DFT results

HfCuGe (P63/mmc) (no spin) was studied in DFT (r2SCAN), where its bulk modulus B0 equals 149 GPa.
Cs3Ag3C16Cl6 (Pm, monoclinic) was studied in r²SCAN+rVV10, where its bulk modulus B0 equals 62 GPa.
Within DFT (r2SCAN), ZrRuSb (F-43m, cubic) is found to have a bulk modulus B0 of 148 GPa.
Within DFT (r2SCAN), FeSi-type PtGa is found to have a bulk modulus B0 of 191 GPa.
PaAl3 (P63/mmc, hexagonal) was studied in DFT (r2SCAN), where its bulk modulus B0 equals 102 GPa.
Within DFT (r2SCAN), Ag2AuIn5Bi (Ima2, orthorhombic) is found to have a bulk modulus B0 of 61 GPa.
KIn(SO4)2 (R-3, rhombohedral) was studied in DFT (r2SCAN), where its bulk modulus B0 equals 25 GPa.
HgCdTe2 (Pmc21, orthorhombic) was studied in r²SCAN+rVV10, where its bulk modulus B0 equals 43 GPa.
Rh4AgZn5 (P4/m) was studied in DFT (r2SCAN), where its bulk modulus B0 equals 174 GPa.
Ti5Al2B4 (Immm, orthorhombic) was studied in DFT (r2SCAN), where its bulk modulus B0 equals 171 GPa.
GdScSi (I4/mmm, tetragonal) was studied in DFT (r2SCAN), where its bulk modulus B0 equals 76 GPa.
Within DFT (r2SCAN), LiReOs2 (Fm-3m) is found to have a bulk modulus B0 of 302 GPa.
Within DFT (PBE), YbMg (Pm-3m) (no spin) is found to have a bulk modulus B0 of 28 GPa.
Within r²SCAN+rVV10, CuAuIn2Te4 (P-42m, tetragonal) is found to have a bulk modulus B0 of 31 GPa.
Within DFT (PBE), TmNiBeSi (Cmc21, orthorhombic) is found to have a bulk modulus B0 of 110 GPa.
Within r²SCAN+rVV10, CsZn4Sb3 (P4/mmm, tetragonal) is found to have a bulk modulus B0 of 32 GPa.